{"formula": "GaAl2", "sg": "I4/mmm", "xc": "DFT (PBEsol)", "mean atomic volume [Å³/atom]": 16.5}